Computed values

1. zinc metatitanate (010) surface (Cmc2_1), 13.7 Å film: WC electron affinity 3.54 eV
2. Hf2ZrS4Se2, sheet: DFT (r2SCAN) electron affinity 5.08 eV
3. orthorhombic perovskite yttrium scandate (001) surface, 8.1 Å film: DFT (LDA) electron affinity 2.74 eV
4. Ag2CdSiS3Se (010) surface (Cm), 11.7 Å film: MS0 electron affinity 4.28 eV
5. WSTe, nanosheet: HISS electron affinity 3.57 eV
6. SnSi4C2Ge3 (Imm2), (100) surface, 7.0 Å film: r²SCAN+D3(BJ) electron affinity 4.56 eV
7. Rb2TeAt6 (101) surface (I4/m), 6.7 Å film: DFT (r2SCAN) electron affinity 4.21 eV
8. Rb2LiRhBr6 (P-3m1), (10-10) surface, 18.9 Å film: HSE12s+SOC electron affinity 3.27 eV
9. KCuTe (11-20) surface (P-6m2), 6.6 Å film: HLE16 electron affinity 2.48 eV
10. Pb2FeBiO6 (010) surface (C2/m), 5.7 Å film: r²SCAN+rVV10 (remark: not the ground state) electron affinity 4.24 eV
11. Ca3Al2O6 (I4/mmm), (101) surface, 3.6 Å film: WC electron affinity 2.04 eV
12. In4N3As (11-20) surface (P3m1), 3.7 Å film: r²SCAN+D3(BJ)-ATM electron affinity 3.86 eV
13. LaCoC2 (010) surface (Cc), 13.5 Å film: DFT (PBEsol) electron affinity 2.97 eV
14. RbAgInCl6 (100) surface (C2), 13.8 Å film: hybrid DFT (HSE06) electron affinity 6.48 eV
15. Sr2Ti2Bi2OF2 (I4/mmm), (100) surface, 4.1 Å film: BEEF-vdW electron affinity 3.53 eV
16. alpha-quartz germanium oxide (10-11) surface (P3_121), 3.4 Å film: hybrid DFT (HSE06) electron affinity 5.72 eV
17. CaAgAsO4 (100) surface (I-4), 11.1 Å film: DFT (r2SCAN) electron affinity 3.75 eV
18. SrMgZn2F8 (010) surface (Cmmm), 10.6 Å film: r²SCAN+D3(BJ) electron affinity 2.58 eV
19. AgHS (Aem2), nanosheet, 1 layer: HISS electron affinity 3.25 eV
20. CoPTe (010) surface (P2_1/c), 5.8 Å film: hybrid DFT (HSE06) electron affinity 4.44 eV
21. Sc2S2Te (010) surface (Immm), 5.1 Å film: hybrid DFT (HSE06) electron affinity 3.50 eV
22. BaSrCdPBi (Cmc21), (100) surface, 9.2 Å film: DFT (PBEsol) electron affinity 3.02 eV
23. BaCuBi (110) surface (I4_1md), 10.0 Å film: r²SCAN+SOC electron affinity 2.97 eV
24. Pt2S3Se, Te at the S position (Te_S) (site 1 of 3) in a sheet, 8.33% Te: HSEsol (remark: doubtful) electron affinity 4.17 eV